Calculated properties

Within r2SCAN, CoAuSn4 (P4/mmm) is found to have a ρλ along the c-axis of 14.00 10⁻¹⁶ Ω m². Ca2Rh3P (R-3m, no. 166) was studied in r2SCAN, where its ρλ along the c-axis equals 12.59 10⁻¹⁶ Ω m². CdZn2Ga (P4/mmm, no. 123) was studied in r2SCAN, where its ρλ along the c-axis equals 20.50 10⁻¹⁶ Ω m². Within PBEsol, La2AlTe (P4/mmm) is found to have a ρλ along the c-axis of 18.02 10⁻¹⁶ Ω m². Pd2In3 (P-3m1, no. 164) was studied in r2SCAN, where its ρλ along the c-axis equals 19.38 10⁻¹⁶ Ω m². Within r2SCAN, YGa2Ge2 (P-3m1, no. 164) (remark: doubtful) is found to have a ρλ along the c-axis of 36.68 10⁻¹⁶ Ω m². WC-type VN (P-6m2) was studied in r2SCAN, where its ρλ along the c-axis equals 79.28 10⁻¹⁶ Ω m². Within PBEsol, Sc3Rh2 (P-3m1, no. 164) (lattice fixed to that of Sc3Pt2) is found to have a ρλ along the c-axis of 10.16 10⁻¹⁶ Ω m². Within r2SCAN, BaPdInAl2 (I4mm, no. 107) is found to have a ρλ along the c-axis of 19.78 10⁻¹⁶ Ω m². Within r2SCAN, BaIr2BP (I4mm, no. 107) is found to have a ρλ along the c-axis of 28.29 10⁻¹⁶ Ω m². Within r2SCAN, V2In (I4/mmm, no. 139) (+1.5% strain applied along the [001] axis) is found to have a ρλ along the c-axis of 52.52 10⁻¹⁶ Ω m², an E(ε) − E(0) of 1.724 meV/atom and a stress along the uniaxial loading direction (positive for tension) of 2.362 GPa. Within PBEsol, PdZn5 (P-62m, no. 189) is found to have a ρλ along the c-axis of 8.133 10⁻¹⁶ Ω m².